{"compound": "CsYCdSe3", "space_group": "Cmcm", "method": "HSE06's gap, shifted by Allen-Heine-Cardona theory (r2SCAN) and a learned potential's expansion (of a structure that only it relaxed)", "renormalised energy gap at 300 K based on r2SCAN phonons [eV]": 2.85}